{"formula": "ordered Ga0.75Al0.25N", "sg": "Pm", "case": "neutral V_N (site 3 of 4), 32-atom supercell", "xc": "PBEsol", "avg. 1NN radial relaxation around the defect (+ outward, − inward) [Å]": -0.052, "largest atomic shift in the host crystal [Å]": 0.146}
{"formula": "ordered W0.5Mo0.5Ru3", "sg": "Amm2", "case": "neutral V_Ru (site 1 of 4), -4.5% biaxial strain in the (11-20) plane, 32-atom supercell", "xc": "PBE", "avg. 1NN radial relaxation around the defect (+ outward, − inward) [Å]": -0.049, "largest atomic shift in the host crystal [Å]": 0.176}
{"formula": "Ag3Li3Ga2", "sg": "P-6m2", "case": "neutral Ga vacancy (site 1 of 2), 24-atom cell", "xc": "PBEsol", "avg. 1NN radial relaxation around the defect (+ outward, − inward) [Å]": -0.021, "largest atomic shift in the host crystal [Å]": 0.078}
{"formula": "ordered Ta0.6Nb0.4C", "sg": "C2/m", "case": "neutral Ta_Nb, 30-atom supercell", "xc": "PBEsol", "avg. 1NN radial relaxation around the defect (+ outward, − inward) [Å]": -0.012, "largest atomic shift in the host crystal [Å]": 0.014}
{"formula": "K2TaNbO6", "sg": "Fm-3m", "case": "neutral V_K, 30-atom supercell", "xc": "PBEsol", "avg. 1NN radial relaxation around the defect (+ outward, − inward) [Å]": 0.020, "largest atomic shift in the host crystal [Å]": 0.041}
{"formula": "monoclinic HfO2", "sg": "P2_1/c", "case": "neutral V_O (3-fold site), 24-atom supercell", "xc": "PBEsol", "avg. 1NN radial relaxation around the defect (+ outward, − inward) [Å]": -0.016, "largest atomic shift in the host crystal [Å]": 0.070}
{"formula": "Mg2Pb2SSe3", "sg": "P1", "case": "neutral S vacancy (next to 3 Mg and 3 Pb), 32-atom cell", "xc": "r2SCAN", "avg. 1NN radial relaxation around the defect (+ outward, − inward) [Å]": 0.089, "largest atomic shift in the host crystal [Å]": 0.573}
{"formula": "PtPdGeSi", "sg": "Pmc2_1", "case": "neutral Pt_Pd, 32-atom supercell", "xc": "PBE", "avg. 1NN radial relaxation around the defect (+ outward, − inward) [Å]": 0.004, "largest atomic shift in the host crystal [Å]": 0.037}
{"formula": "ordered Si0.5Ge2.5N4", "sg": "Pm", "case": "neutral V_N (site 2 of 8), 28-atom supercell", "xc": "PBEsol", "avg. 1NN radial relaxation around the defect (+ outward, − inward) [Å]": -0.131, "largest atomic shift in the host crystal [Å]": 0.324}
{"formula": "Cu2InAlSe4", "sg": "P-3m1", "case": "neutral In vacancy, 32-atom cell", "xc": "PBE", "avg. 1NN radial relaxation around the defect (+ outward, − inward) [Å]": -0.002, "largest atomic shift in the host crystal [Å]": 0.627}
{"formula": "PtCuAl2", "sg": "P4/mmm", "case": "neutral Pt-on-Cu antisite, 32-atom cell", "xc": "PBEsol", "avg. 1NN radial relaxation around the defect (+ outward, − inward) [Å]": 0.024, "largest atomic shift in the host crystal [Å]": 0.051}
{"formula": "KLaHf2O6", "sg": "I-42m", "case": "neutral La-on-Hf antisite, 40-atom cell", "xc": "PBEsol", "avg. 1NN radial relaxation around the defect (+ outward, − inward) [Å]": 0.176, "largest atomic shift in the host crystal [Å]": 0.260}
{"formula": "2H graphite (C)", "case": "neutral V_C (site 2 of 2), +3% biaxial strain in the (0001) plane, 48-atom supercell", "xc": "rVV10", "remark": "doubtful: the cell's symmetry or starting geometry may have kept it from a lower structure", "avg. 1NN radial relaxation around the defect (+ outward, − inward) [Å]": 0.125, "largest atomic shift in the host crystal [Å]": 0.125}
{"formula": "β-Si3N4", "case": "neutral V_N (site 2 of 2), 42-atom supercell", "xc": "r2SCAN", "avg. 1NN radial relaxation around the defect (+ outward, − inward) [Å]": -0.078, "largest atomic shift in the host crystal [Å]": 0.078}
{"formula": "Os4Cd3Si3", "sg": "C2/m", "case": "neutral Cd_Os (next to 5 Cd, 4 Os and 4 Si), 30-atom supercell", "xc": "r2SCAN", "avg. 1NN radial relaxation around the defect (+ outward, − inward) [Å]": 0.064, "largest atomic shift in the host crystal [Å]": 0.196}
{"formula": "K3Ta2NbO9", "sg": "P4/mmm", "case": "neutral V_O (site 1 of 4), 30-atom supercell", "xc": "PBEsol", "avg. 1NN radial relaxation around the defect (+ outward, − inward) [Å]": 0.075, "largest atomic shift in the host crystal [Å]": 0.105}
{"formula": "antifluorite Mg2Ge", "sg": "Fm-3m", "case": "neutral Ge vacancy, 24-atom cell", "xc": "PBEsol", "avg. 1NN radial relaxation around the defect (+ outward, − inward) [Å]": -0.048, "largest atomic shift in the host crystal [Å]": 0.048}
{"formula": "SnSi2Ge3", "sg": "P3m1", "case": "neutral V_Sn (site 1 of 2), 36-atom supercell", "xc": "PBE", "avg. 1NN radial relaxation around the defect (+ outward, − inward) [Å]": -0.566, "largest atomic shift in the host crystal [Å]": 0.655}
{"formula": "MoN", "sg": "P63/mmc", "case": "neutral Mo vacancy (site 1 of 2), 32-atom cell", "xc": "PBE", "avg. 1NN radial relaxation around the defect (+ outward, − inward) [Å]": 0.037, "largest atomic shift in the host crystal [Å]": 0.182}
{"formula": "TiSi2O6", "sg": "C222", "case": "neutral O vacancy (next to 2 Si), 36-atom cell", "xc": "PBEsol", "avg. 1NN radial relaxation around the defect (+ outward, − inward) [Å]": -0.305, "largest atomic shift in the host crystal [Å]": 0.347}
{"formula": "PtPd2", "sg": "I4/mmm", "case": "neutral V_Pd, 27-atom supercell", "xc": "PBE", "avg. 1NN radial relaxation around the defect (+ outward, − inward) [Å]": -0.047, "largest atomic shift in the host crystal [Å]": 0.056}
{"formula": "LiAuCuIn", "sg": "F-43m", "case": "neutral Au-on-In antisite, 32-atom cell", "xc": "PBEsol", "avg. 1NN radial relaxation around the defect (+ outward, − inward) [Å]": -0.080, "largest atomic shift in the host crystal [Å]": 0.132}
{"formula": "TaGe2", "sg": "P3212", "case": "neutral Ge vacancy, 27-atom cell", "xc": "PBEsol", "avg. 1NN radial relaxation around the defect (+ outward, − inward) [Å]": -0.055, "largest atomic shift in the host crystal [Å]": 0.228}
{"formula": "WMo3S6Se2", "sg": "P3m1", "case": "neutral W_Mo (site 2 of 3), 36-atom supercell", "xc": "PBE+D3(BJ)", "avg. 1NN radial relaxation around the defect (+ outward, − inward) [Å]": 0.000, "largest atomic shift in the host crystal [Å]": 0.004}
{"formula": "MgZnSSe", "sg": "P3m1", "case": "neutral Zn vacancy (next to 3 S and 1 Se), 48-atom cell", "xc": "PBE", "avg. 1NN radial relaxation around the defect (+ outward, − inward) [Å]": 0.013, "largest atomic shift in the host crystal [Å]": 0.286}
{"formula": "Y2Ti2GeSi", "sg": "P4mm", "case": "neutral Ti-on-Y antisite (next to 1 Ge, 4 Si and 4 Ti), 24-atom cell", "xc": "LDA", "avg. 1NN radial relaxation around the defect (+ outward, − inward) [Å]": -0.040, "largest atomic shift in the host crystal [Å]": 0.082}
{"formula": "LaYO3", "sg": "P3m1", "case": "neutral V_O (4-fold site), 30-atom supercell", "xc": "PBE", "avg. 1NN radial relaxation around the defect (+ outward, − inward) [Å]": 0.000, "largest atomic shift in the host crystal [Å]": 0.100}
{"formula": "InAl2P3", "sg": "P3m1", "case": "neutral P_In, in-plane biaxial strain of -2.4%, (0001) orientation (pseudocubic {111}), 24-atom simulation cell", "xc": "PBEsol", "avg. 1NN radial relaxation around the defect (+ outward, − inward) [Å]": -0.067, "largest atomic shift in the host crystal [Å]": 0.141}
{"formula": "ordered Hf0.5Ti0.5C", "sg": "R-3m", "case": "neutral V_Hf, 28-atom supercell", "xc": "PBEsol", "avg. 1NN radial relaxation around the defect (+ outward, − inward) [Å]": 0.066, "largest atomic shift in the host crystal [Å]": 0.068}
{"formula": "Cs2Rb2Cl3Br", "sg": "Pmm2", "case": "neutral V_Cl (next to 2 Br, 4 Cl, 4 Cs and 4 Rb), +0.8% biaxial strain in the (100) plane ({110} in the parent tetragonal cell), 32-atom supercell", "xc": "PBE", "avg. 1NN radial relaxation around the defect (+ outward, − inward) [Å]": 0.019, "largest atomic shift in the host crystal [Å]": 0.053}
{"formula": "cubic Na3Bi", "case": "neutral V_Bi, 32-atom supercell", "xc": "r2SCAN", "avg. 1NN radial relaxation around the defect (+ outward, − inward) [Å]": -0.050, "largest atomic shift in the host crystal [Å]": 0.216}
{"formula": "NaCl-type SnAs", "case": "neutral Sn_As, 32-atom supercell", "xc": "PBEsol", "avg. 1NN radial relaxation around the defect (+ outward, − inward) [Å]": 0.079, "largest atomic shift in the host crystal [Å]": 0.079}